Simulation summary

formula & space group & case & theory & DOS within ~0.4 eV of EF [states/eV per atom] \\
\hline
W₂NbS₃Te₃ & Cm & neutral vacancy on the W sublattice (VW) (10-fold site), 27-atom supercell & rVV10 & 0.487 \\
TiAlCuS₄ & Imma & neutral Ti-on-Al antisite (TiAl), 28-atom supercell & LDA & 0.337 \\